Simulation summary

a-InGaZnO4 model prepared by cooling at 3 K/ps, O atom (of a hydroxyl; neighbours Zn at 1.96 Å (which has 4 O), Zn at 2.01 Å (5 O); H at 0.968 Å; 0.97 Å from the defect) at an O vacancy holding two H (charge +2; as one H on metal and a hydroxyl; the missing O was bonded to 1 In, 1 Ga and 1 Zn; nearest metals In at 2.0 Å, Ga at 2.0 Å, Zn at 2.5 Å, Zn at 2.9 Å and Ga at 2.9 Å)
functional: DFT-r2SCAN
remark: such values missed their lab check; a learned potential made the glass
NQCC C_Q for ¹⁷O: -6.85 MHz
η (EFG): 0.19

indium gallium oxide (amorphous, 3 In per 1 Ga), O atom (bonded to 4 In; 3.08 Å from the defect) at interstitial H (charge +1; as a hydroxyl; nearest metals In at 2.6 Å, In at 2.6 Å, Ga at 2.8 Å, In at 2.8 Å and In at 3.2 Å)
functional: LAK on r²SCAN geometries
remark: such values missed their lab check; a learned potential made the glass; includes a lasting rearrangement of the glass
NQCC C_Q for ¹⁷O: -2.19 MHz